DFT results

monoclinic HfO₂, Cu–Zr complex (Cuᵢ–Zr_Hf) by r2SCAN => binding energy of the complex (energy released on pairing) for Zr_Hf⁰ + Cuᵢ⁺³ → (Zr_Hf-Cuᵢ)⁺³ 0.08 eV, binding energy of the complex (energy released on pairing) for Zr_Hf⁰ + Cuᵢ⁺² → (Zr_Hf-Cuᵢ)⁺² 0.03 eV, binding energy of the complex (energy released on pairing) for Zr_Hf⁰ + Cuᵢ⁺¹ → (Zr_Hf-Cuᵢ)⁺¹ 0.02 eV, binding energy of the complex (energy released on pairing) for Zr_Hf⁰ + Cuᵢ⁻¹ → (Zr_Hf-Cuᵢ)⁻¹ 0.20 eV